Simulation summary

Task: estimate the r²SCAN + T-matrix and Boltzmann transport result for nickel on the carbon site in 3C-silicon carbide (F$\bar{4}$3m) (neutral) (remark: this method missed its lab check; may not be converged in the phonon mesh).
Answer: lattice contribution to the thermal conductivity at 300 K with 1 × 10¹⁷ defects per cm³ 497 W/(m K), lattice component of the thermal conductivity at 300 K with 1 × 10¹⁸ defects per cm³ 453 W/(m K), 300 K lattice thermal conductivity at a defect density of 1E19 cm-3 322 W/(m K) and lattice thermal conductivity at 300 K for a defect concentration of 1 × 10²⁰ cm⁻³ 142 W/(m K)

Task: estimate the r²SCAN + T-matrix and Boltzmann transport result for hydrogen on the oxygen site in indium gallium zinc oxide (ZnInGaO$_{4}$) (R3m) (ordered model, (1 Ga + 3 Zn)-coordinated O site, charge +1, no free-carrier scattering, 1e20 defects/cm³, averaged over directions) (remark: this method missed its lab check on dopants that give free carriers; the defect's scattering is probably a little low; the real, disordered material conducts heat much less well).
Answer: lattice thermal conductivity (T = 300 K, boundary mean free path Λ$_{b}$ = 20 nm) 4.94 W/(m K), lattice thermal conductivity (T = 300 K, boundary mean free path Λ$_{b}$ = 100 nm) 8.22 W/(m K) and lattice thermal conductivity (T = 300 K, boundary mean free path Λ$_{b}$ = 1000 nm) 13.9 W/(m K)